First-principles data

manganese nickel cadmium antimonide (Mn₂NiCdSb₂) (R3m, #160) / MACE-MPA-0 (machine-learned potential) / elastic stiffness constant C44: 9.87 GPa
Al₃PAs₂ (I-4m2, #119) / GFN1-xTB (tight binding) / elastic stiffness constant C44: 41.22 GPa / Voigt-Reuss-Hill Poisson ratio ν_VRH: 0.301 / hardness (Vickers, empirical estimate): 4.718 GPa / polycrystalline longitudinal elastic wave velocity vl: 5.714 km s⁻¹ / aggregate shear-wave velocity VS: 3.047 km s⁻¹ / ΘD (elastic): 364.3 K
tantalum boride (Ta₂B) (P-3m1, #164) / PBEsol / elastic stiffness constant C44: 12.80 GPa / direction-averaged Drude plasma frequency: 5.010 eV / Drude ħω_p (ab-plane component): 5.355 eV / ωp ∥ c: 4.238 eV / product of resistivity and electron mean free path, averaged over directions: 8.787 10⁻¹⁶ Ω m² / basal-plane resistivity scaling figure of merit (ρ0λ): 7.799 10⁻¹⁶ Ω m²
La-Ni-Ga-Cu compound La₂Ni₈GaCu (P-6m2, #187) / MACE-MPA-0 (machine-learned potential) / elastic stiffness constant C44: 55.75 GPa / Voigt-Reuss-Hill Poisson ratio ν_VRH: 0.312 / polycrystalline longitudinal elastic wave velocity vl: 4.906 km s⁻¹ / aggregate shear-wave velocity VS: 2.566 km s⁻¹ / ΘD (elastic): 347.8 K
CoRu3AgCd3 (P4mm) / PET-OMat-S (machine-learned potential) / elastic stiffness constant C44: 46.74 GPa
PtCoOSe (R3m) / PET-MAD-S 1.6 (machine-learned potential) / elastic stiffness constant C44: 54.28 GPa / Voigt-Reuss-Hill Poisson ratio ν_VRH: 0.334 / polycrystalline longitudinal elastic wave velocity vl: 4.941 km s⁻¹ / aggregate shear-wave velocity VS: 2.469 km s⁻¹ / ΘD (elastic): 345.1 K
Ca₂In₂AsSb (P4mm, #99) / PET-OMAD-S (machine-learned potential) / elastic stiffness constant C44: 15.48 GPa / Voigt-Reuss-Hill Poisson ratio ν_VRH: 0.248 / polycrystalline longitudinal elastic wave velocity vl: 3.556 km s⁻¹ / aggregate shear-wave velocity VS: 2.059 km s⁻¹ / ΘD (elastic): 224.4 K
copper sulfide (Cu₂S) (Pn-3m, #224) / r²SCAN / elastic stiffness constant C44: 1.75 GPa / Voigt-Reuss-Hill Poisson ratio ν_VRH: 0.488 / polycrystalline longitudinal elastic wave velocity vl: 4.087 km s⁻¹ / aggregate shear-wave velocity VS: 0.631 km s⁻¹ / ΘD (elastic): 79.51 K; vs expt.: Cu2S (phase not stated): Debye temperature 145 K
V₂SeP (P-6m2, #187) / PET-OMat-S (machine-learned potential) / elastic stiffness constant C44: 159.0 GPa / Voigt-Reuss-Hill Poisson ratio ν_VRH: 0.225 / polycrystalline longitudinal elastic wave velocity vl: 6.536 km s⁻¹ / aggregate shear-wave velocity VS: 3.893 km s⁻¹ / ΘD (elastic): 525.7 K
cadmium mercury zinc sulfide (Cd₂HgZnS₄) (P3m1, #156) / SevenNet-0 (machine-learned potential) / elastic stiffness constant C44: 13.77 GPa / Voigt-Reuss-Hill Poisson ratio ν_VRH: 0.365 / polycrystalline longitudinal elastic wave velocity vl: 3.812 km s⁻¹ / aggregate shear-wave velocity VS: 1.758 km s⁻¹ / ΘD (elastic): 201.9 K
Sc-Bi compound ScBi (Fm-3m, #225) / PBEsol / elastic stiffness constant C44: 20.34 GPa
tantalum chromium carbide (Ta₂CrC₃) (P-3m1, #164) / PET-OMat-S (machine-learned potential) / elastic stiffness constant C44: 197.4 GPa / Voigt-Reuss-Hill Poisson ratio ν_VRH: 0.227 / polycrystalline longitudinal elastic wave velocity vl: 6.354 km s⁻¹ / aggregate shear-wave velocity VS: 3.775 km s⁻¹ / ΘD (elastic): 569.5 K
ordered Hg₀.₅Zn₀.₅Te (P6₃mc, #186) / PET-OMat-S (machine-learned potential) / elastic stiffness constant C44: 14.68 GPa / Voigt-Reuss-Hill Poisson ratio ν_VRH: 0.315 / polycrystalline longitudinal elastic wave velocity vl: 2.996 km s⁻¹ / aggregate shear-wave velocity VS: 1.557 km s⁻¹ / ΘD (elastic): 161.5 K
VZr2N3 (P-3m1) / PET-OMAD-S (machine-learned potential) / elastic stiffness constant C44: 181.8 GPa / Voigt-Reuss-Hill Poisson ratio ν_VRH: 0.288 / polycrystalline longitudinal elastic wave velocity vl: 7.564 km s⁻¹ / aggregate shear-wave velocity VS: 4.128 km s⁻¹ / ΘD (elastic): 623.1 K
ordered Sn₀.₀₆₂₅Ge₀.₀₆₂₅Si₀.₈₇₅ (P-4m2, #115) / SevenNet-l3i5 (machine-learned potential) / elastic stiffness constant C44: 50.12 GPa
ScCuTe2 (P3m1) / SevenNet-l3i5 (machine-learned potential) / elastic stiffness constant C44: 16.12 GPa / Voigt-Reuss-Hill Poisson ratio ν_VRH: 0.365 / polycrystalline longitudinal elastic wave velocity vl: 3.732 km s⁻¹ / aggregate shear-wave velocity VS: 1.722 km s⁻¹ / ΘD (elastic): 194.3 K
ordered Al₀.₅In₀.₅ (P4/mmm, #123) / PET-OMat-S (machine-learned potential) (remark: doubtful: it relaxed to a cell whose proportions differ from the given one's by over 8%) / elastic stiffness constant C44: 2.23 GPa / Voigt-Reuss-Hill Poisson ratio ν_VRH: 0.451 / polycrystalline longitudinal elastic wave velocity vl: 3.186 km s⁻¹ / aggregate shear-wave velocity VS: 0.949 km s⁻¹ / ΘD (elastic): 114.8 K
δ-TiN / PBE / elastic stiffness constant C44: 165.4 GPa / Voigt-Reuss-Hill Poisson ratio ν_VRH: 0.223 / polycrystalline longitudinal elastic wave velocity vl: 9.938 km s⁻¹ / aggregate shear-wave velocity VS: 5.934 km s⁻¹ / ΘD (elastic): 920.4 K; vs expt.: C44 163 GPa (cubic), Poisson's ratio 0.22 (ceramic), longitudinal speed of sound 9.4 km/s (Brillouin scattering), transverse speed of sound 5.72 km/s (Brillouin scattering), Debye temperature 650 K
Na₂HCl (R-3m, #166) / PET-MAD-S 1.6 (machine-learned potential) / elastic stiffness constant C44: 14.98 GPa / Voigt-Reuss-Hill Poisson ratio ν_VRH: 0.244 / polycrystalline longitudinal elastic wave velocity vl: 4.697 km s⁻¹ / aggregate shear-wave velocity VS: 2.734 km s⁻¹ / ΘD (elastic): 341.4 K
ordered Sn₀.₂₅Si₀.₇₅C (P-43m, #215) / PBEsol / elastic stiffness constant C44: 190.0 GPa / Voigt-Reuss-Hill Poisson ratio ν_VRH: 0.199 / hardness (Vickers, empirical estimate): 22.30 GPa / polycrystalline longitudinal elastic wave velocity vl: 9.344 km s⁻¹ / aggregate shear-wave velocity VS: 5.726 km s⁻¹ / ΘD (elastic): 832.2 K
rock salt NbC (Fm-3m, #225) / AM05 / elastic stiffness constant C44: 173.6 GPa; vs expt.: C44 150 GPa (rock salt, single crystal)
Pd-Hg compound Pd₃Hg (Pm-3m, #221) / PBEsol / elastic stiffness constant C44: 65.02 GPa / Voigt-Reuss-Hill Poisson ratio ν_VRH: 0.392 / polycrystalline longitudinal elastic wave velocity vl: 4.094 km s⁻¹ / aggregate shear-wave velocity VS: 1.729 km s⁻¹ / ΘD (elastic): 232.3 K
ordered AlP₀.₂As₀.₈ (R3m, #160) / GFN1-xTB (tight binding) / elastic stiffness constant C44: 25.29 GPa / Voigt-Reuss-Hill Poisson ratio ν_VRH: 0.310 / hardness (Vickers, empirical estimate): 4.448 GPa / polycrystalline longitudinal elastic wave velocity vl: 5.465 km s⁻¹ / aggregate shear-wave velocity VS: 2.868 km s⁻¹ / ΘD (elastic): 343.0 K
sodium lithium tantalum oxide (NaLiTa₂O₆) (R3, #146) / MACE-MPA-0 (machine-learned potential) / elastic stiffness constant C44: 19.69 GPa / Voigt-Reuss-Hill Poisson ratio ν_VRH: 0.281 / polycrystalline longitudinal elastic wave velocity vl: 4.297 km s⁻¹ / aggregate shear-wave velocity VS: 2.371 km s⁻¹ / ΘD (elastic): 338.7 K